Calculated properties

* Bi3In3O2F14 (space group Pc, no. 7): r2SCAN+rVV10 bulk elastic modulus 83 GPa